r2SCAN meta-GGA predicts that a Zn atom (bonded to 4 O; 3.66 Å from the defect) at interstitial H (charge -1; as a hydroxyl; nearest metals Zn at 2.5 Å, Zn at 2.6 Å, Ga at 2.6 Å, Zn at 2.7 Å and Zn at 3.0 Å) in amorphous In-Ga-Zn oxide (In:Ga:Zn = 5:1:6) (remark: such values missed their lab check; a learned potential made the glass; it may ionize in a larger cell; metals trap two of the electrons, and in HSE06 such forms are almost never as stable as charge +1; includes a lasting rearrangement of the glass) has a ⁶⁷Zn quadrupolar coupling constant C_Q of 24.8 MHz and an EFG tensor asymmetry of 0.68.

r2SCAN+rVV10 predicts that the band of the antisymmetric La-O stretch of O bonded to three La and Si (mixed with the skeletal bend at Si bonded to three C and O; skeletal bend at La bonded to six O; one mode per cell) at the reacting site after the step O-H* + SiMe3(NMe2) → O-SiMe3* + HNMe2 on hydroxylated hexagonal La2O3(0001), with 10.0 OH per nm² (1.2 nm² cell) (remark: one of several forms of this termination; the product may have lower forms) has an average interatomic distance in the bonds that stretch of 2.853 Å and a Cartesian interatomic force constant along the bond of 0.2 eV/Å².